{"formula": "gaseous AlH(OH2)", "case": "name: aquahydridoaluminium", "xc": "CCSD(T)//ωB97X-D3(BJ)", "remark": "not checked against measurements", "anion VDE (anion is a weakly bound complex of fragments) [eV]": 0.58}
{"formula": "gaseous RhCl(PF3)", "case": "name: chloro(trifluorophosphine)rhodium", "xc": "PBE0-D3(BJ)//ωB97X-D3(BJ)", "remark": "not checked against measurements", "VDE of the anion [eV]": 3.28}
{"formula": "gaseous CoCp2", "case": "name: bis(cyclopentadienyl)cobalt", "xc": "ωB97M-V//ωB97X-D3(BJ)", "remark": "not checked against measurements", "VDE of the anion [eV]": 0.86}
{"formula": "gaseous HfF4(NHMe2)", "case": "name: (dimethylamine)tetrafluorohafnium", "xc": "r2SCAN-D4//ωB97X-D3(BJ)", "remark": "not checked against measurements; the ion is at best metastable", "VDE of the anion [eV]": 0.98}
{"formula": "gaseous CoCl2(OH2)", "case": "name: aquadichlorocobalt", "xc": "r2SCAN-D4//ωB97X-D3(BJ)", "remark": "not checked against measurements; an electronic state is unsure", "anion VDE (anion is a weakly bound complex of fragments) [eV]": 3.08}
{"formula": "gaseous OEt", "case": "name: ethoxyl radical", "xc": "r2SCAN-D4//ωB97X-D3(BJ)", "remark": "not checked against measurements", "VDE of the anion [eV]": 1.65}
{"formula": "gaseous As(NH2)", "case": "name: amidoarsenic", "xc": "CCSD(T)//ωB97X-D3(BJ)", "remark": "not checked against measurements", "VDE of the anion [eV]": 0.73}
{"formula": "gaseous TaF(NH2)", "case": "name: amidofluorotantalum", "xc": "B2GP-PLYP-D3(BJ)//ωB97X-D3(BJ)", "remark": "not checked against measurements; a ground state's spin is unsure", "VDE of the anion [eV]": 1.04}
{"formula": "gaseous HfF4(NMe3)", "case": "name: tetrafluoro(trimethylamine)hafnium", "xc": "r2SCAN-D4//ωB97X-D3(BJ)", "remark": "not checked against measurements; the ion is at best metastable", "VDE of the anion [eV]": 1.41}
{"formula": "gaseous Ir(OMe)", "case": "name: methoxoiridium", "xc": "r2SCAN-D4//ωB97X-D3(BJ)", "remark": "not checked against measurements; a ground state's spin is unsure; not a one-electron transition, so may not be a spectrum's first strong band", "VDE of the anion [eV]": 1.39}
{"formula": "gaseous PtBr4", "case": "name: platinum tetrabromide", "xc": "CCSD(T)//ωB97X-D3(BJ)", "remark": "not checked against measurements", "VDE of the anion [eV]": 4.93}
{"formula": "gaseous NbO(NH2)3", "case": "name: triamidooxoniobium", "xc": "B2GP-PLYP-D3(BJ)//ωB97X-D3(BJ)", "remark": "not checked against measurements", "VDE of the anion [eV]": 0.85}